First-principles data

Q: What does r²SCAN give for Ni9SbSn2 (P4/mmm)?
A: The near-Fermi-level density of states (DOS, window half-width ≈ 0.4 eV) is 0.580 states/eV per atom.

Q: What does DFT-LDA give for trigonal IrNi3Ag6Al2 (No. 156)?
A: The near-Fermi-level density of states (DOS, window half-width ≈ 0.4 eV) is 0.637 states/eV per atom.

Task: estimate the GGA-PBEsol result for monoclinic Sn3Ge2Si7 (No. 8).
Answer: near-Fermi-level density of states (DOS, window half-width ≈ 0.4 eV) 0.123 states/eV per atom

Q: What does r²SCAN give for Pu2SOF2 (P-4m2) (P-4m2 order with 33% unlike pairs) (remark: doubtful)?
A: The near-Fermi-level density of states (DOS, window half-width ≈ 0.4 eV) is 0.706 states/eV per atom and the spin polarization P close to the Fermi level is 100 %.

Q: What does r2SCAN+D3(BJ) give for cubic elemental phosphorus (No. 205) (pressurized to 1.5 GPa) (remark: doubtful)?
A: The near-Fermi-level density of states (DOS, window half-width ≈ 0.4 eV) is 0.328 states/eV per atom.

Task: estimate the HSE result for monoclinic Hf2TiPd2Ni2Sb4 (No. 6) (pressurized to 8 GPa) (remark: doubtful: the run may have ended in a false, metastable or unconverged electronic or spin state).
Answer: near-Fermi-level density of states (DOS, window half-width ≈ 0.4 eV) 0.235 states/eV per atom

Q: What does r²SCAN give for monoclinic V3Fe2 (No. 12)?
A: The near-Fermi-level density of states (DOS, window half-width ≈ 0.4 eV) is 1.075 states/eV per atom.

Task: estimate the optPBE-vdW result for tetragonal Sn3PtNi12 (No. 123).
Answer: near-Fermi-level density of states (DOS, window half-width ≈ 0.4 eV) 1.151 states/eV per atom, spin polarization P close to the Fermi level -7.75 % and maximum site-projected spin moment 0.194 μB